First-principles data

Within r2SCAN, a 2D sheet of yttrium triiodide (fixed NpI₃ cell) is found to have an ionization energy of 6.06 eV.
A 2D sheet of Bi₂Sb₂STe₅ was studied in rev-vdW-DF2, where its ionization energy equals 5.21 eV.
A sheet of GdI3 was studied in PBEsol, where its ionization energy equals 5.79 eV.
A sheet of Sb4SSeTe4 was studied in PBEsol (remark: doubtful), where its ionization energy equals 4.91 eV.
A 2D sheet of CoCrS₂Br₂ was studied in HSE06, where its ionization energy equals 6.64 eV.
Within r2SCAN, a 2D sheet of indium(II) selenide (+1.6% uniaxial strain along the shortest lattice vector, other dimensions fixed) is found to have an ionization energy of 6.17 eV.
Within PBEsol+D3(BJ)+U, a 2D sheet of Au₂BrI (remark: doubtful) is found to have an ionization energy of 5.60 eV.
Within HSEsol, a 2D sheet of Sn₄Se₃Te is found to have an ionization energy of 4.28 eV.
A 2D sheet of MoSeTe was studied in LDA (remark: doubtful), where its ionization energy equals 5.06 eV.
Within r2SCAN, a 2D sheet of arsenic(III) selenide (in-plane strain: +1.2%, biaxial) is found to have an ionization energy of 5.32 eV.
Within r2SCAN, a 2D sheet of HfSSe (fixed TaSSe cell) is found to have an ionization energy of 6.31 eV.
Within HSE12s, a sheet of GeSb2Se4 (remark: doubtful) is found to have an ionization energy of 5.07 eV.